Computed values

single gas-phase pair of neutral Br and Hf atoms, head-on impact, CM-frame energies, lowest electronic state obtained by scalar-relativistic MP2 (remark: not checked against measurements; lacks spin-orbit coupling, which matters here; less sure, as one determinant describes the pair poorly) -> distance of closest approach (at 1 eV) 1.854 Å
free pair of neutral aluminum atoms, head-on impact, CM-frame energies, lowest electronic state obtained by scalar-relativistic Hartree-Fock (remark: not checked against measurements) -> distance of closest approach (at 1 eV) 1.971 Å, distance of closest approach (at 3 eV) 1.795 Å, distance of closest approach (at 10 eV) 1.503 Å, distance of closest approach (at 30 eV) 1.147 Å, distance of closest approach (at 100 eV) 0.816 Å, distance of closest approach (at 300 eV) 0.596 Å
single gas-phase pair of neutral Mg and P atoms, head-on impact, CM-frame energies, lowest electronic state obtained by scalar-relativistic CCSD(T) (remark: not checked against measurements) -> distance of closest approach (at 3 eV) 1.743 Å, distance of closest approach (at 10 eV) 1.475 Å, distance of closest approach (at 30 eV) 1.137 Å, distance of closest approach (at 100 eV) 0.817 Å, distance of closest approach (at 300 eV) 0.597 Å, distance of closest approach (at 1000 eV) 0.377 Å
single gas-phase pair of neutral Zn and Ir atoms, head-on impact, CM-frame energies, lowest electronic state obtained by scalar-relativistic CCSD(T) (remark: not checked against measurements; lacks spin-orbit coupling, which matters here) -> distance of closest approach (at 100 eV) 1.112 Å
single gas-phase pair of neutral Ta and W atoms, head-on impact, CM-frame energies, lowest electronic state obtained by scalar-relativistic r²SCAN (remark: not checked against measurements) -> distance of closest approach (at 300 eV) 0.972 Å, distance of closest approach (at 1000 eV) 0.753 Å, distance of closest approach (at 3000 eV) 0.575 Å
single gas-phase pair of neutral He and Os atoms, head-on impact, CM-frame energies, lowest electronic state obtained by scalar-relativistic Hartree-Fock (remark: not checked against measurements) -> distance of closest approach (at 300 eV) 0.475 Å, distance of closest approach (at 1000 eV) 0.3003 Å, distance of closest approach (at 3000 eV) 0.1841 Å
an isolated pair of neutral V and Zn atoms, lowest electronic state found, head-on collision, by centre-of-mass energy by scalar-relativistic PBE0 (remark: not checked against measurements) -> distance of closest approach (at 1000 eV) 0.523 Å, distance of closest approach (at 3000 eV) 0.3645 Å
an isolated pair of neutral Ni and La atoms, lowest electronic state found, head-on collision, by centre-of-mass energy by scalar-relativistic r²SCAN (remark: not checked against measurements; r2SCAN's free La atom has a configuration that isn't the lowest in CCSD(T)) -> distance of closest approach (at 1 eV) 1.658 Å, distance of closest approach (at 3 eV) 1.596 Å, distance of closest approach (at 10 eV) 1.467 Å, distance of closest approach (at 30 eV) 1.291 Å, distance of closest approach (at 100 eV) 1.063 Å
an isolated pair of neutral P and In atoms, lowest electronic state found, head-on collision, by centre-of-mass energy by scalar-relativistic r²SCAN (remark: not checked against measurements) -> distance of closest approach (at 1000 eV) 0.556 Å, distance of closest approach (at 3000 eV) 0.3771 Å
single gas-phase pair of neutral Mo and Rh atoms, head-on impact, CM-frame energies, lowest electronic state obtained by scalar-relativistic ωB97M-V (remark: not checked against measurements) -> distance of closest approach (at 1000 eV) 0.683 Å, distance of closest approach (at 3000 eV) 0.4843 Å
single gas-phase pair of neutral Ne and Sn atoms, head-on impact, CM-frame energies, lowest electronic state obtained by scalar-relativistic MP2 (remark: not checked against measurements) -> distance of closest approach (at 1000 eV) 0.4982 Å, distance of closest approach (at 3000 eV) 0.3284 Å
single gas-phase pair of neutral Al and Br atoms, head-on impact, CM-frame energies, lowest electronic state obtained by scalar-relativistic r²SCAN (remark: not checked against measurements) -> distance of closest approach (at 1000 eV) 0.4888 Å, distance of closest approach (at 3000 eV) 0.3205 Å
an isolated pair of neutral Al and Re atoms, lowest electronic state found, head-on collision, by centre-of-mass energy by scalar-relativistic PBE0 (remark: not checked against measurements) -> distance of closest approach (at 300 eV) 0.786 Å, distance of closest approach (at 1000 eV) 0.555 Å, distance of closest approach (at 3000 eV) 0.3858 Å
an isolated pair of neutral Sn and Tl atoms, lowest electronic state found, head-on collision, by centre-of-mass energy by scalar-relativistic Hartree-Fock (remark: not checked against measurements; lacks spin-orbit coupling, which matters here) -> distance of closest approach (at 1 eV) 2.273 Å, distance of closest approach (at 3 eV) 2.118 Å, distance of closest approach (at 10 eV) 1.858 Å, distance of closest approach (at 30 eV) 1.584 Å, distance of closest approach (at 100 eV) 1.294 Å
single gas-phase pair of neutral Cr and Hf atoms, head-on impact, CM-frame energies, lowest electronic state obtained by scalar-relativistic MP2 (remark: not checked against measurements; lacks spin-orbit coupling, which matters here) -> distance of closest approach (at 100 eV) 1.022 Å
single gas-phase pair of neutral Rb and I atoms, head-on impact, CM-frame energies, lowest electronic state obtained by scalar-relativistic CCSD(T) (remark: not checked against measurements) -> distance of closest approach (at 1 eV) 2.283 Å, distance of closest approach (at 3 eV) 2.173 Å, distance of closest approach (at 10 eV) 1.938 Å, distance of closest approach (at 30 eV) 1.619 Å, distance of closest approach (at 100 eV) 1.263 Å, distance of closest approach (at 300 eV) 0.961 Å
single gas-phase pair of neutral Zn and Pb atoms, head-on impact, CM-frame energies, lowest electronic state obtained by scalar-relativistic PBE0 (remark: not checked against measurements; lacks spin-orbit coupling, which matters here) -> distance of closest approach (at 1 eV) 2.089 Å, distance of closest approach (at 3 eV) 1.925 Å, distance of closest approach (at 10 eV) 1.680 Å, distance of closest approach (at 30 eV) 1.431 Å, distance of closest approach (at 100 eV) 1.160 Å
single gas-phase pair of neutral S and Cl atoms, head-on impact, CM-frame energies, lowest electronic state obtained by scalar-relativistic PBE0 (remark: not checked against measurements) -> distance of closest approach (at 1 eV) 1.548 Å, distance of closest approach (at 3 eV) 1.487 Å, distance of closest approach (at 10 eV) 1.356 Å, distance of closest approach (at 30 eV) 1.179 Å, distance of closest approach (at 100 eV) 0.936 Å, distance of closest approach (at 300 eV) 0.666 Å
single gas-phase pair of neutral Nb and Cs atoms, head-on impact, CM-frame energies, lowest electronic state obtained by scalar-relativistic r²SCAN (remark: not checked against measurements) -> distance of closest approach (at 1 eV) 2.276 Å, distance of closest approach (at 3 eV) 2.109 Å, distance of closest approach (at 10 eV) 1.845 Å, distance of closest approach (at 30 eV) 1.574 Å, distance of closest approach (at 100 eV) 1.264 Å, distance of closest approach (at 300 eV) 0.980 Å
single gas-phase pair of neutral H and Y atoms, head-on impact, CM-frame energies, lowest electronic state obtained by scalar-relativistic CCSD(T) (remark: not checked against measurements) -> distance of closest approach (at 1 eV) 1.269 Å, distance of closest approach (at 3 eV) 1.174 Å, distance of closest approach (at 10 eV) 0.980 Å, distance of closest approach (at 30 eV) 0.754 Å, distance of closest approach (at 100 eV) 0.518 Å, distance of closest approach (at 300 eV) 0.3258 Å
single gas-phase pair of neutral Mn and Ru atoms, head-on impact, CM-frame energies, lowest electronic state obtained by scalar-relativistic CCSD(T) (remark: not checked against measurements; less sure, as one determinant describes the pair poorly) -> distance of closest approach (at 3 eV) 1.585 Å, distance of closest approach (at 10 eV) 1.407 Å, distance of closest approach (at 1000 eV) 0.598 Å
single gas-phase pair of neutral Li and Ge atoms, head-on impact, CM-frame energies, lowest electronic state obtained by scalar-relativistic MP2 (remark: not checked against measurements) -> distance of closest approach (at 1 eV) 1.646 Å, distance of closest approach (at 3 eV) 1.502 Å, distance of closest approach (at 10 eV) 1.204 Å, distance of closest approach (at 30 eV) 0.911 Å, distance of closest approach (at 100 eV) 0.654 Å, distance of closest approach (at 300 eV) 0.4502 Å
an isolated pair of neutral Sb and Au atoms, lowest electronic state found, head-on collision, by centre-of-mass energy by scalar-relativistic CCSD(T) (remark: not checked against measurements) -> distance of closest approach (at 1 eV) 2.002 Å, distance of closest approach (at 3 eV) 1.914 Å, distance of closest approach (at 10 eV) 1.747 Å, distance of closest approach (at 30 eV) 1.537 Å, distance of closest approach (at 100 eV) 1.277 Å, distance of closest approach (at 300 eV) 1.025 Å
single gas-phase pair of neutral Sb and Re atoms, head-on impact, CM-frame energies, lowest electronic state obtained by scalar-relativistic CCSD(T) (remark: not checked against measurements; lacks spin-orbit coupling, which matters here) -> distance of closest approach (at 1 eV) 2.018 Å, distance of closest approach (at 3 eV) 1.927 Å, distance of closest approach (at 10 eV) 1.760 Å, distance of closest approach (at 30 eV) 1.545 Å, distance of closest approach (at 100 eV) 1.255 Å
single gas-phase pair of neutral Sn and Ir atoms, head-on impact, CM-frame energies, lowest electronic state obtained by scalar-relativistic PBE0 (remark: not checked against measurements; lacks spin-orbit coupling, which matters here) -> distance of closest approach (at 1 eV) 1.909 Å, distance of closest approach (at 3 eV) 1.850 Å, distance of closest approach (at 10 eV) 1.710 Å, distance of closest approach (at 30 eV) 1.511 Å, distance of closest approach (at 100 eV) 1.251 Å, distance of closest approach (at 300 eV) 1.001 Å
single gas-phase pair of neutral Sr and Pt atoms, head-on impact, CM-frame energies, lowest electronic state obtained by scalar-relativistic LDA (remark: not checked against measurements; lacks spin-orbit coupling, which matters here) -> distance of closest approach (at 1 eV) 1.770 Å, distance of closest approach (at 3 eV) 1.716 Å, distance of closest approach (at 10 eV) 1.592 Å, distance of closest approach (at 30 eV) 1.414 Å, distance of closest approach (at 100 eV) 1.175 Å
single gas-phase pair of neutral Ru and Pt atoms, head-on impact, CM-frame energies, lowest electronic state obtained by scalar-relativistic r²SCAN (remark: not checked against measurements; lacks spin-orbit coupling, which matters here) -> distance of closest approach (at 1 eV) 1.796 Å, distance of closest approach (at 3 eV) 1.736 Å, distance of closest approach (at 10 eV) 1.606 Å, distance of closest approach (at 30 eV) 1.420 Å, distance of closest approach (at 100 eV) 1.183 Å
single gas-phase pair of neutral Al and Zr atoms, head-on impact, CM-frame energies, lowest electronic state obtained by scalar-relativistic r²SCAN (remark: not checked against measurements) -> distance of closest approach (at 300 eV) 0.737 Å, distance of closest approach (at 1000 eV) 0.508 Å, distance of closest approach (at 3000 eV) 0.3343 Å
single gas-phase pair of neutral Ba and Pt atoms, head-on impact, CM-frame energies, lowest electronic state obtained by scalar-relativistic MP2 (remark: not checked against measurements) -> distance of closest approach (at 300 eV) 1.028 Å, distance of closest approach (at 3000 eV) 0.572 Å
an isolated pair of neutral Zn and Tl atoms, lowest electronic state found, head-on collision, by centre-of-mass energy by scalar-relativistic r²SCAN (remark: not checked against measurements) -> distance of closest approach (at 300 eV) 0.915 Å, distance of closest approach (at 1000 eV) 0.675 Å, distance of closest approach (at 3000 eV) 0.4975 Å
single gas-phase pair of neutral Be and Ga atoms, head-on impact, CM-frame energies, lowest electronic state obtained by scalar-relativistic Hartree-Fock (remark: not checked against measurements) -> distance of closest approach (at 1 eV) 1.847 Å, distance of closest approach (at 3 eV) 1.590 Å, distance of closest approach (at 10 eV) 1.280 Å, distance of closest approach (at 30 eV) 0.972 Å, distance of closest approach (at 100 eV) 0.694 Å, distance of closest approach (at 300 eV) 0.4938 Å
single gas-phase pair of neutral Tc and I atoms, head-on impact, CM-frame energies, lowest electronic state obtained by scalar-relativistic LDA (remark: not checked against measurements) -> distance of closest approach (at 1000 eV) 0.710 Å, distance of closest approach (at 3000 eV) 0.511 Å